{"compound": "perovskite cell of 8 BaZrO3 units with 1 of its barium atoms replaced by calcium", "system": "stress-free cell, Pm, pseudocubic setting with a ≤ b ≤ c", "method": "DFT-PBEsol", "remark": "not checked against measurements; the perovskite cell's tilts and polarity may come from its cation order", "average M–X–M angle between connected octahedra [°]": 168.0, "maximum deviation of the cell angles from 90° [°]": 0.1}